DFT results

Co1 Fe1 Mn2 (space group F4̄3m), biaxially strained by +1% in the (111) plane | MACE-MPA-0 (machine-learned potential) | volume: 11 Å³ per atom